## orthorhombic SrHN (#63), (0 0 1) slab, 8.1 Å thin film
HSE06 hybrid DFT results
calculated band gap: 2.05 eV

## tetragonal MnNi2 (#141), (0 0 1) slab, 21.5 Å thin film
MACE-MPA-0 (machine-learned potential) results
surface energy: 2.01 J/m2

## cubic BaPdGa (#198), (1 1 0) slab, 9.6 Å thin film
HSE12 results
density of states within about 0.2 eV of the Fermi level: 0.491 states/eV per atom

## hexagonal zirconium(II) oxide, Mg on the Zr site (6-fold site), 1/18 substitution
DFT (PBEsol) results
density of states within about 0.4 eV of the Fermi level: 0.171 states/eV per atom

## V2CoNi2Si4 (I4mm), (100) surface, 5.7 Å film
HSE06 hybrid DFT results
remark: doubtful: it includes the strain energy of another functional's geometry
surface energy: 1.76 J/m2

## tetragonal YPd3Ga4 (#123), Ag on the Pd site (8-fold site), 16.7% Ag-doped
r2SCAN+SOC results
density of states within about 0.4 eV of the Fermi level: 0.440 states/eV per atom

## rhombohedral La2ZnVO6 (#148), (11-20) slab, 5.6 Å thin film
PBEsol+SOC results
largest spin moment on one atom: 0.892 μB
largest orbital moment on one atom, in size: 0.018 μB

## monoclinic Cr2Rh5 (#15)
r2SCAN meta-GGA results
formation energy: 0.00 eV/atom

## K2PdH6 (Fm-3m)
r2SCAN meta-GGA results
shear modulus (Hill average): 9.69 GPa
Young's modulus (Hill average): 24.48 GPa
elastic constant C11: 29.55 GPa
elastic constant C12: 11.04 GPa
elastic constant C44: 9.99 GPa
Poisson's ratio (Hill average): 0.263

## trigonal ZrNb2MoN4 (#156), neutral Zr vacancy, 32-atom simulation cell
AM05 results
density of states within about 0.4 eV of the Fermi level: 0.260 states/eV per atom

## tetragonal YbZn11 (#141), Au on the Zn site (site 1 of 3), 1/22 substitution
DFT (PBEsol) results
substitution energy: -0.62 eV

## cubic YScAgIn (#216)
r2SCAN+SOC results
density of states within about 0.4 eV of the Fermi level: 0.732 states/eV per atom

## rhombohedral Al6BAs7 (#160), neutral B vacancy, relative to the pure elements, supercell of 56 atoms
HSE06 hybrid DFT results
remark: doubtful: it includes the strain energy of another functional's geometry
formation energy: 0.68 eV

## Zr2Fe3Ni (R-3m), neutral Fe-on-Zr antisite, 24-atom cell, from the pure elements
mBEEF results
remark: not the ground state; doubtful: it includes the strain energy of another functional's geometry
formation energy: 0.24 eV

## trigonal Pt3CuAl6 (#156), neutral Cu-on-Al antisite defect (site 5 of 6), 40-atom simulation cell
r2SCAN meta-GGA results
mean outward shift of the defect site's first shell of neighbours: -0.021 Å
largest shift of a host atom: 0.145 Å

## rhombohedral Mn2AuC (#166), (11-20) slab, 5.8 Å thin film
WC results
work function: 4.05 eV